DFT results

## Ni2 P1 Si1 (space group Pbca)
r²SCAN results
computed Eg: 0.00 eV

## O12 Re1 Y6 (space group R-3)
HSE06 results
computed Eg: 1.66 eV

## Cr3 F12 Na1 Tl2 (space group C2/m)
HSE06 results
computed Eg: 4.87 eV

## double perovskite LiSr2ReO6 (space group Fm-3m)
r²SCAN results
computed Eg: 2.13 eV

## Co2 Hf1 Mg1 (space group Fm-3m)
r²SCAN results
computed Eg: 0.00 eV

## BaMnSe3 (space group P21/m)
HSE06 results
computed Eg: 0.00 eV

## Cu2 Er1 O4 Tb1 (space group P-3m1)
HSE06 results
remark: 4f levels left out
computed Eg: 3.94 eV

## Cl6 Sn1 Tl2 Zn1 (space group P1)
HSE06 results
computed Eg: 3.80 eV